tetragonal MoRe$_8$ [I4/mmm, #139] by HSE06 → computed band gap 0.00 eV
tetragonal GeNb$_4$Sc$_4$Sn$_3$ [I4mm, #107] by r2SCAN (remark: without LO-TO splitting) → top optical phonon 249 cm-1
hexagonal HPRbSc [P6$_3$mc, #186] by PET-OMAD-S+D3(BJ) (machine-learned potential) → shear modulus (Hill average) 12.99 GPa, Young's modulus (Hill average) 34.57 GPa, elastic constant C11 50.56 GPa, elastic constant C12 33.05 GPa, elastic constant C13 23.44 GPa, elastic constant C33 46.74 GPa
rhombohedral BaBrCaSb [R-3m, #166] by M11-L → computed smallest direct gap 2.195 eV